Computed values

We ran transition-state theory with Eckart tunneling on CCSD(T)//ωB97X-D3(BJ) on the reaction of Sn(CH₃)₂F₂ with HF to form Sn(CH₃)F₃ and CH₄ in the gas phase (remark: the same calculation in ωB97M-V missed its lab check on rates; its basis overbinds saddles with such heavy atoms, so the barrier is probably too low) and found that its common logarithm of the high-pressure limiting rate coefficient in cm³ molecule⁻¹ s⁻¹ at 100 °C is -27.8, its common logarithm of the high-pressure limiting rate coefficient in cm³ molecule⁻¹ s⁻¹ at 200 °C is -24.7, its common logarithm of the high-pressure limiting rate coefficient in cm³ molecule⁻¹ s⁻¹ at 300 °C is -22.7 and its common logarithm of the high-pressure limiting rate coefficient in cm³ molecule⁻¹ s⁻¹ at 400 °C is -21.2.
We ran transition-state theory with Eckart tunneling on PW6B95-D3(BJ)//ωB97X-D3(BJ) on the oxidative addition reaction IrCl(CO)₃ + HI → IrHClI(CO)₃ in the gas phase (remark: the same calculation in ωB97M-V missed its lab check on rates; may be far slower at low pressure) and found that its common logarithm of the high-pressure limiting rate coefficient in cm³ molecule⁻¹ s⁻¹ at 100 °C is -18.2, its common logarithm of the high-pressure limiting rate coefficient in cm³ molecule⁻¹ s⁻¹ at 200 °C is -17.3, its common logarithm of the high-pressure limiting rate coefficient in cm³ molecule⁻¹ s⁻¹ at 300 °C is -16.7 and its common logarithm of the high-pressure limiting rate coefficient in cm³ molecule⁻¹ s⁻¹ at 400 °C is -16.2.
When the reaction of Sn(OH)₂Cl₂ with H₂O to form Sn(OH)₃Cl and HCl in the gas phase is calculated with transition-state theory with Eckart tunneling on CCSD(T)//ωB97X-D3(BJ) (remark: the same calculation in ωB97M-V missed its lab check on rates; its basis overbinds saddles with such heavy atoms, so the barrier is probably too low), the common logarithm of the high-pressure limiting rate coefficient in cm³ molecule⁻¹ s⁻¹ at 100 °C is -20.3, the common logarithm of the high-pressure limiting rate coefficient in cm³ molecule⁻¹ s⁻¹ at 200 °C is -19.0, the common logarithm of the high-pressure limiting rate coefficient in cm³ molecule⁻¹ s⁻¹ at 300 °C is -18.1 and the common logarithm of the high-pressure limiting rate coefficient in cm³ molecule⁻¹ s⁻¹ at 400 °C is -17.5.
We ran transition-state theory with Eckart tunneling on ωB97M-V//ωB97X-D3(BJ) on the reaction of WOCl₃I with HI to form WOCl₂I₂ and HCl in the gas phase (remark: this method missed its lab check on rates) and found that its common logarithm of the high-pressure limiting rate coefficient in cm³ molecule⁻¹ s⁻¹ at 100 °C is -22.2, its common logarithm of the high-pressure limiting rate coefficient in cm³ molecule⁻¹ s⁻¹ at 200 °C is -20.4, its common logarithm of the high-pressure limiting rate coefficient in cm³ molecule⁻¹ s⁻¹ at 300 °C is -19.3 and its common logarithm of the high-pressure limiting rate coefficient in cm³ molecule⁻¹ s⁻¹ at 400 °C is -18.4.
When the Si(CH₃)₃ + CHF₃ abstraction channel of the gas-phase SiH(CH₃)₃ + CF₃ reaction is calculated with transition-state theory with Eckart tunneling on CCSD(T)//ωB97X-D3(BJ) (remark: this method's rates of abstraction were about tenfold off measurements), the common logarithm of the high-pressure limiting rate coefficient in cm³ molecule⁻¹ s⁻¹ at 100 °C is -16.3, the common logarithm of the high-pressure limiting rate coefficient in cm³ molecule⁻¹ s⁻¹ at 200 °C is -15.8, the common logarithm of the high-pressure limiting rate coefficient in cm³ molecule⁻¹ s⁻¹ at 300 °C is -15.4 and the common logarithm of the high-pressure limiting rate coefficient in cm³ molecule⁻¹ s⁻¹ at 400 °C is -15.0.
When the vapor-phase conversion of NbH₂F₃ and SiH₄ into NbH₃F₂ and SiH₃F by exchange of ligands is calculated with transition-state theory with Eckart tunneling on r2SCAN-D4//ωB97X-D3(BJ) (remark: not checked against measurements), the common logarithm of the high-pressure limiting rate coefficient in cm³ molecule⁻¹ s⁻¹ at 100 °C is -19.7, the common logarithm of the high-pressure limiting rate coefficient in cm³ molecule⁻¹ s⁻¹ at 200 °C is -18.3, the common logarithm of the high-pressure limiting rate coefficient in cm³ molecule⁻¹ s⁻¹ at 300 °C is -17.4 and the common logarithm of the high-pressure limiting rate coefficient in cm³ molecule⁻¹ s⁻¹ at 400 °C is -16.7.
When the gas-phase abstraction Co(EtCp)2 + H → Co(cyclo[C(CH2CH2)CHCHCHCH])(EtCp) + H2 is calculated with transition-state theory with Eckart tunneling on r2SCAN-D4//ωB97X-D3(BJ) (remark: not checked against measurements), the common logarithm of the high-pressure limiting rate coefficient in cm³ molecule⁻¹ s⁻¹ at 100 °C is -12.1, the common logarithm of the high-pressure limiting rate coefficient in cm³ molecule⁻¹ s⁻¹ at 200 °C is -11.8, the common logarithm of the high-pressure limiting rate coefficient in cm³ molecule⁻¹ s⁻¹ at 300 °C is -11.6 and the common logarithm of the high-pressure limiting rate coefficient in cm³ molecule⁻¹ s⁻¹ at 400 °C is -11.4.
We ran transition-state theory with Eckart tunneling on ωB97M-V//ωB97X-D3(BJ) on the homogeneous gas reaction IrH(PF₃)₄ + H → Ir(PF₃)₄ + H₂ (abstraction by H) (remark: not checked against measurements; strong spin-orbit coupling is left out) and found that its common logarithm of the high-pressure limiting rate coefficient in cm³ molecule⁻¹ s⁻¹ at 100 °C is -11.8, its common logarithm of the high-pressure limiting rate coefficient in cm³ molecule⁻¹ s⁻¹ at 200 °C is -11.5, its common logarithm of the high-pressure limiting rate coefficient in cm³ molecule⁻¹ s⁻¹ at 300 °C is -11.3 and its common logarithm of the high-pressure limiting rate coefficient in cm³ molecule⁻¹ s⁻¹ at 400 °C is -11.2.
We ran transition-state theory with Eckart tunneling on PBE0-D3(BJ)//ωB97X-D3(BJ) on the reaction of SiI₃CH₃ with HI to form SiI₄ and CH₄ in the gas phase (remark: the same calculation in ωB97M-V missed its lab check on rates) and found that its common logarithm of the high-pressure limiting rate coefficient in cm³ molecule⁻¹ s⁻¹ at 100 °C is -41.3, its common logarithm of the high-pressure limiting rate coefficient in cm³ molecule⁻¹ s⁻¹ at 200 °C is -35.5, its common logarithm of the high-pressure limiting rate coefficient in cm³ molecule⁻¹ s⁻¹ at 300 °C is -31.7 and its common logarithm of the high-pressure limiting rate coefficient in cm³ molecule⁻¹ s⁻¹ at 400 °C is -29.0.
When the reaction of SiF(OH)₃ with H₂O to form Si(OH)₄ and HF in the gas phase is calculated with transition-state theory with Eckart tunneling on ωB97M-V//ωB97X-D3(BJ) (remark: this method missed its lab check on rates), the common logarithm of the high-pressure limiting rate coefficient in cm³ molecule⁻¹ s⁻¹ at 100 °C is -27.9, the common logarithm of the high-pressure limiting rate coefficient in cm³ molecule⁻¹ s⁻¹ at 200 °C is -25.1, the common logarithm of the high-pressure limiting rate coefficient in cm³ molecule⁻¹ s⁻¹ at 300 °C is -23.2 and the common logarithm of the high-pressure limiting rate coefficient in cm³ molecule⁻¹ s⁻¹ at 400 °C is -21.9.
When the gas-phase ligand exchange Pt(CH3)2(cod) + SiH2I2 → Pt(CH3)(cod)I + SiH2ICH3 (cod: 1,5-cyclooctadiene) is calculated with transition-state theory with Eckart tunneling on r2SCAN-D4//ωB97X-D3(BJ) (remark: not checked against measurements; part of the path wasn't followed, so the barrier may be higher), the common logarithm of the high-pressure limiting rate coefficient in cm³ molecule⁻¹ s⁻¹ at 100 °C is -29.6, the common logarithm of the high-pressure limiting rate coefficient in cm³ molecule⁻¹ s⁻¹ at 200 °C is -26.9, the common logarithm of the high-pressure limiting rate coefficient in cm³ molecule⁻¹ s⁻¹ at 300 °C is -25.2 and the common logarithm of the high-pressure limiting rate coefficient in cm³ molecule⁻¹ s⁻¹ at 400 °C is -23.9.
When the ligand exchange Ir(acac)(CO)₂ + AlH(CH₃)₂ → IrH(CO)₂ + Al(acac)(CH₃)₂ in the gas phase (acac: acetylacetonate) is calculated with transition-state theory with Eckart tunneling on ωB97M-V//ωB97X-D3(BJ) (remark: not checked against measurements; a lower saddle may exist; overstated, as the saddle lies below the reactants), the common logarithm of the high-pressure limiting rate coefficient in cm³ molecule⁻¹ s⁻¹ at 100 °C is -9.5, the common logarithm of the high-pressure limiting rate coefficient in cm³ molecule⁻¹ s⁻¹ at 200 °C is -9.8, the common logarithm of the high-pressure limiting rate coefficient in cm³ molecule⁻¹ s⁻¹ at 300 °C is -10.6 and the common logarithm of the high-pressure limiting rate coefficient in cm³ molecule⁻¹ s⁻¹ at 400 °C is -11.2.
When the vapor-phase conversion of SnCl₂ and SiF₄ into SnClF and SiClF₃ by exchange of ligands is calculated with transition-state theory with Eckart tunneling on PW6B95-D3(BJ)//ωB97X-D3(BJ) (remark: not checked against measurements), the common logarithm of the high-pressure limiting rate coefficient in cm³ molecule⁻¹ s⁻¹ at 100 °C is -22.9, the common logarithm of the high-pressure limiting rate coefficient in cm³ molecule⁻¹ s⁻¹ at 200 °C is -21.0, the common logarithm of the high-pressure limiting rate coefficient in cm³ molecule⁻¹ s⁻¹ at 300 °C is -19.8 and the common logarithm of the high-pressure limiting rate coefficient in cm³ molecule⁻¹ s⁻¹ at 400 °C is -18.9.
When the gas-phase ligand exchange Si(CH3)3(N(CH3)2) + GeH4 → SiH(CH3)2(N(CH3)2) + GeH3CH3 is calculated with transition-state theory with Eckart tunneling on r2SCAN-D4//ωB97X-D3(BJ) (remark: not checked against measurements), the common logarithm of the high-pressure limiting rate coefficient in cm³ molecule⁻¹ s⁻¹ at 100 °C is -57.4, the common logarithm of the high-pressure limiting rate coefficient in cm³ molecule⁻¹ s⁻¹ at 200 °C is -48.3, the common logarithm of the high-pressure limiting rate coefficient in cm³ molecule⁻¹ s⁻¹ at 300 °C is -42.4 and the common logarithm of the high-pressure limiting rate coefficient in cm³ molecule⁻¹ s⁻¹ at 400 °C is -38.1.
When the gas-phase oxidative addition Ru(cymene) + HF → RuH(cymene)F (cymene: p-cymene) is calculated with transition-state theory with Eckart tunneling on PBE0-D3(BJ)//ωB97X-D3(BJ) (ωB97X-V for some structures) (remark: the same calculation in ωB97M-V missed its lab check on rates; needs a change of spin, so may be far slower; may be far slower at low pressure), the log10 of the HPL rate coefficient (cm³ molecule⁻¹ s⁻¹) on the triplet PES at 100 °C is -15.6, the log10 of the HPL rate coefficient (cm³ molecule⁻¹ s⁻¹) on the triplet PES at 200 °C is -15.0, the log10 of the HPL rate coefficient (cm³ molecule⁻¹ s⁻¹) on the triplet PES at 300 °C is -14.5 and the log10 of the HPL rate coefficient (cm³ molecule⁻¹ s⁻¹) on the triplet PES at 400 °C is -14.2.
When the oxidative addition reaction MoCl₄ + H₂S → MoH(SH)Cl₄ in the gas phase is calculated with transition-state theory with Eckart tunneling on r2SCAN-D4//ωB97X-D3(BJ) (remark: the same calculation in ωB97M-V missed its lab check on rates; needs a change of spin, so may be far slower; another path, which needs no crossing of spins, may set the rate; may be far slower at low pressure), the log₁₀ k∞ at 100 °C (singlet PES, k∞ in cm³ molec⁻¹ s⁻¹) is -26.6, the log₁₀ k∞ at 200 °C (singlet PES, k∞ in cm³ molec⁻¹ s⁻¹) is -23.9, the log₁₀ k∞ at 300 °C (singlet PES, k∞ in cm³ molec⁻¹ s⁻¹) is -22.1 and the log₁₀ k∞ at 400 °C (singlet PES, k∞ in cm³ molec⁻¹ s⁻¹) is -20.8.